First-principles data

C2N2O6S2 (C2/c), at 6 GPa by HSE06+D3(BJ) → CBM effective mass 2.79 m0
Bi1 Ge1 Sc1 Te4, isolated sheet, ε<sub>biax</sub> = +1.5% in plane by r2SCAN meta-GGA → CBM effective mass 0.51 m0
Cd1 K2 Si1 Te4 (Fmm2), +0.75% biaxial strain parallel to (010) by r2SCAN meta-GGA (remark: doubtful) → CBM effective mass 0.60 m0
Mg2MnBr6 (R-3) by r2SCAN+rVV10 (remark: doubtful) → CBM effective mass 2.49 m0
Hf4 In1 Pt4 Sb2 Tl1 (I-4) by DFT (PBEsol) (remark: doubtful) → CBM effective mass 0.73 m0
O4 Sn1 W1 (P2<sub>1</sub>3) by r2SCAN meta-GGA → CBM effective mass 4.34 m0
ordered In<sub>0.5</sub>Ga<sub>0.5</sub>N (P-3m1) by HSE06 hybrid DFT → CBM effective mass 0.13 m0
C<sub>7</sub>H<sub>6</sub>As<sub>2</sub> (P2<sub>1</sub>), using the C<sub>7</sub>H<sub>6</sub>P<sub>2</sub> cell parameters by r2SCAN+D3(BJ) → CBM effective mass 1.86 m0
Cs2KRhF6 (Fm-3m) by HSE06 hybrid DFT → CBM effective mass 1.97 m0
SrTaAsO6 (P312) by LMBJ → CBM effective mass 0.94 m0
Ge2 H8 N2 (P2<sub>1</sub>/c) by MS-PBEl → CBM effective mass 0.68 m0
silicon(IV) selenide (P-3m1), +1.5% biaxial strain parallel to (0001) by PBEsol+D3(BJ) → CBM effective mass 0.33 m0
ordered Sn<sub>0.625</sub>Ge<sub>0.375</sub>O (P4mm) by rev-vdW-DF2 → CBM effective mass 0.28 m0
Cd2HgZnS4 (P1) by r2SCAN meta-GGA → CBM effective mass 0.13 m0
O6 Sn1 Sr2 Zr1 (Fm-3m) by r2SCAN meta-GGA → CBM effective mass 0.38 m0
F1 K3 O4 Se1 (I4/mcm), +2.25% shear deformation between [100] and [001] by r2SCAN meta-GGA → CBM effective mass 0.67 m0
Ag1 Cl4 K2 Rb1 (P2/m) by DFT (PBEsol) → CBM effective mass 0.45 m0
ordered cubic perovskite PIN by DFT (PBEsol) → CBM effective mass 0.27 m0
carbon dioxide (Pbcn), external pressure of 1.5 GPa by rVV10 → CBM effective mass 0.73 m0
ZrO2 (Pca21), -3% biaxial strain in the (010) plane by revTPSS → CBM effective mass 1.58 m0
La1 O6 Pb2 Ta1 (R-3) by r2SCAN meta-GGA → CBM effective mass 0.47 m0
Ca1 Li2 Nb2 O7 (I4/mmm) by SCAN → CBM effective mass 0.44 m0
Bi2 Cu1 Li1 O2 S2 (P-4m2) by PBEsol+D3(BJ) → CBM effective mass 0.34 m0
xenon(II) fluoride (I4/mmm), ε_[001] = -0.75%, uniaxial by r2SCAN+rVV10 → CBM effective mass 1.44 m0
Al1 Ga1 In2 Se6 (R3m), ε_[11-20] = -1.5%, uniaxial by r2SCAN+D3(BJ) → CBM effective mass 0.16 m0
Ba1 Cu2 S4 Ti1 (I222), external pressure of 3 GPa by DFT (PBEsol) → CBM effective mass 0.38 m0
Hg3 Pb3 Se1 Te5 (Cm) by N12 → CBM effective mass 0.29 m0
Se2 Sr2 Te1 (I4/mmm) by r2SCAN meta-GGA → CBM effective mass 0.31 m0
ScAgSe2 (P-3m1) by mBJ → CBM effective mass 0.67 m0
Br3 F1 H2 Y2 (P3m1) by DFT-LDA → CBM effective mass 1.59 m0
Cd3 Mg3 S2 Se4 (P3m1), ε_[11-20] = -3%, uniaxial by DFT (PBEsol) → CBM effective mass 0.15 m0
Br3 C2 N1 (Cmc2<sub>1</sub>), external pressure of 3 GPa by HSE06+D3 → CBM effective mass 1.09 m0